DFT results

| Crystal | Space group | Case | Method | Remark | Result |
|---|---|---|---|---|---|
| CaTiPt2Al | I-4m2 | - | MACE-MPA-0 (machine-learned potential) | - | minimum optical phonon frequency ω_min at the Γ point (imaginary modes negative) 90.13 cm^-1 |
| WCo₂B₄ | Immm | - | PBEsol | - | minimum optical phonon frequency ω_min at the Γ point (imaginary modes negative) 156.7 cm^-1; electron-phonon coupling constant λ 0.153; mean free path of electrons at room temperature 17.43 nm |
| ScV₃O₆ | R3 | - | r2SCAN | - | minimum optical phonon frequency ω_min at the Γ point (imaginary modes negative) -513.9 cm^-1 |
| Te₄Sb₃AsCl₄ | Cm | (001) biaxial strain, ε_∥ = -3%, ε_⊥ = 0 | rVV10 | - | minimum optical phonon frequency ω_min at the Γ point (imaginary modes negative) 37.60 cm^-1 |
| CsScCdI₆ | P312 | - | PBEsol | - | minimum optical phonon frequency ω_min at the Γ point (imaginary modes negative) 25.55 cm^-1; ⟨ε_∞⟩ 3.981; static refractive index n(0) averaged over directions 1.995; birefringence (n_e − n_o) -0.300 |
| CrB-type ScSi | Cmcm | at 2.5 GPa | PBEsol | - | minimum optical phonon frequency ω_min at the Γ point (imaginary modes negative) 192.2 cm^-1 |
| AlGe₂Sb | I4̄2d | (001) biaxial strain, ε_∥ = +1.6%, ε_⊥ = 0 | r2SCAN | - | minimum optical phonon frequency ω_min at the Γ point (imaginary modes negative) 70.58 cm^-1 |
| Mg2Zn3S4Te | R3m | +0.75% biaxial strain in the (0001) plane | SevenNet-0 (machine-learned potential) | - | minimum optical phonon frequency ω_min at the Γ point (imaginary modes negative) 22.66 cm^-1 |
| RuAl2 | Fddd | - | rev-vdW-DF2 | - | minimum optical phonon frequency ω_min at the Γ point (imaginary modes negative) 122.8 cm^-1 |
| CaPbSO₆ | P312 | - | WC | - | minimum optical phonon frequency ω_min at the Γ point (imaginary modes negative) 56.14 cm^-1 |
| ScNi₂Ge₂ | I4/mmm | constrained to the ScNi₂Si₂ lattice | PBEsol | - | minimum optical phonon frequency ω_min at the Γ point (imaginary modes negative) 101.9 cm^-1 |
| ScMo₂B₆ | P6/mmm | - | PET-OMat-S (machine-learned potential) | - | minimum optical phonon frequency ω_min at the Γ point (imaginary modes negative) 175.6 cm^-1 |
| ZrS2 | R-3m | +1% biaxial strain in the (0001) plane, other dimensions held | rVV10 | - | minimum optical phonon frequency ω_min at the Γ point (imaginary modes negative) 19.10 cm^-1 |
| Mg₃MnSe₂Te₂ | R3m | - | HSE06 | not the ground state | minimum optical phonon frequency ω_min at the Γ point (imaginary modes negative) 30.65 cm^-1 |
| HgTlAs₃O₆ | R3 | - | r2SCAN | - | minimum optical phonon frequency ω_min at the Γ point (imaginary modes negative) 43.20 cm^-1 |
| inverse perovskite Ti₃InN | - | uniaxial [001] strain of +4.5% | SG4 | - | minimum optical phonon frequency ω_min at the Γ point (imaginary modes negative) 165.7 cm^-1 |